With optPBE-vdW, we obtain for arsenic at the iron position (next to 4 Fe and 4 Ga) in D03 Fe$_{3}$Ga (site fraction 1/24) an electronic density of states near the Fermi level (within about 0.4 eV) of 0.912 states/eV per atom, a spin polarization ratio near the Fermi energy of -37.48 % and a highest spin moment of any atom of 2.402 Bohr magnetons.

With optB88-vdW, we obtain for ScPt$_{5}$P [P4/mmm] an electronic density of states near the Fermi level (within about 0.4 eV) of 0.241 states/eV per atom.